First-principles data

Calculations on a surface Hf atom (bonded to 4 F and 4 O; 2.3 Å below the adsorbate-free surface's top heavy atom) beside intact adsorbed AlMe2Cl on fluorinated m-HfO2(-111) at a coverage of 18.3 F atoms nm⁻² (surface coverage 0.76 nm⁻²) with HSE06 ΔSCF on r2SCAN+rVV10 geometries (remark: its lab check passed, but had no case like this; the surface is metastable, as it has a lower form; its calibration, in a metal, may not carry over; a bond of the surface opens; less sure, as electrons probably drifted into a level that the hole pulls down; less sure for a transition metal in a compound) yield an E_B(Hf 4f7/2) (adsorbate-free surface E_vac = 0, calibrated to one experimental line) of 25.14 eV.